Computed values

DFT (r2SCAN) predicts that In₃Al₃As₄P₂ (space group Cm) has a mean distance from the P site to its 4 nearest neighbours of 2.472 Å.
hybrid DFT (HSE06) predicts that InGa₄P₅ (space group Cm) has a mean distance from the P site to its 4 nearest neighbours of 2.404 Å.
DFT (r2SCAN) gives AgSi₂AsP₂ (space group Cc) a mean distance from the P site to its 4 nearest neighbours of 2.325 Å.
r2SCAN+rVV10 gives Al₃PSeS₂ (space group Cm) a mean distance from the P site to its 4 nearest neighbours of 2.541 Å.